Computed values

Formula & Space group & Method & Result \\
\hline
CrMn2B4 & Immm & r²SCAN & electrons per atom (filled shells, Cr 3d) 5.1; band centre from the Fermi level (filled shells, Cr 3d) -2.89 eV; electrons per atom (filled shells, Mn 3d) 5.7; band centre from the Fermi level (filled shells, Mn 3d) -2.76 eV; electrons per atom (filled shells, B 2p) 2.6; band centre from the Fermi level (filled shells, B 2p) -5.65 eV \\
Mn$_{3}$Pt$_{12}$Ag & P4/mmm, no. 123 & r²SCAN & electrons per atom (filled shells, Mn 3d) 5.5; band centre from the Fermi level (filled shells, Mn 3d) -2.89 eV; electrons per atom (filled shells, Pt 5d) 9.0; band centre from the Fermi level (filled shells, Pt 5d) -3.36 eV; electrons per atom (filled shells, Ag 4d) 9.8; band centre from the Fermi level (filled shells, Ag 4d) -4.55 eV \\
K$_{2}$PuHfS$_{4}$ & P2/m, no. 10 & r²SCAN & electrons per atom (filled shells, S 3p) 4.8; band centre from the Fermi level (filled shells, S 3p) -4.24 eV \\
HfZrTiNi2Pd2As4 & Pm & r²SCAN & electrons per atom (filled shells, Ni 3d) 8.9; band centre from the Fermi level (filled shells, Ni 3d) -2.42 eV; electrons per atom (filled shells, Pd 4d) 9.2; band centre from the Fermi level (filled shells, Pd 4d) -3.76 eV; electrons per atom (filled shells, As 4s) 1.5; band centre from the Fermi level (filled shells, As 4s) -12.26 eV \\